First-principles data

Crystal; Space group; System; Theory; Remark; Result
AgIn₅; P4/mmm; -; PET-OMAD-S (machine-learned potential); -; lowest optical phonon at the zone centre (negative if imaginary) 17.32 cm⁻¹
cobalt monosilicide (CoSi); Pnma; under uniaxial strain of +0.5% in the [010] direction; GFN1-xTB (tight binding); doubtful: it relaxed to a cell whose proportions differ from the given one's by over 8%; lowest optical phonon at the zone centre (negative if imaginary) 117.9 cm⁻¹
ε-indium(II) selenide; -; under uniaxial strain of +0.8% in the [0001] direction; PET-OMAD-S+D3(BJ) (machine-learned potential); -; lowest optical phonon at the zone centre (negative if imaginary) 22.50 cm⁻¹
ZnHgTe₂; Pmn2₁; under 1 GPa pressure; DFT (PBEsol); -; lowest optical phonon at the zone centre (negative if imaginary) 18.54 cm⁻¹
Ga₅BP₆; Pmm2; -; PET-OMAD-S+D3(BJ) (machine-learned potential); -; "lowest optical phonon at the zone centre (negative if imaginary) 68.82 cm⁻¹; mean lattice thermal conductivity at 300 K 33.93 W/(m K); mean lattice thermal conductivity at 300 K with a single isotope of each element 35.19 W/(m K)"
RbZnP; P6₃/mmc; -; DFT (PBEsol); -; lowest optical phonon at the zone centre (negative if imaginary) 55.69 cm⁻¹
Sr₂NbO₄; I4/mmm; -; MACE-MPA-0 (machine-learned potential); -; lowest optical phonon at the zone centre (negative if imaginary) 62.18 cm⁻¹
MgHg2WN4; I-42m; -; DFT (PBEsol); -; lowest optical phonon at the zone centre (negative if imaginary) 42.56 cm⁻¹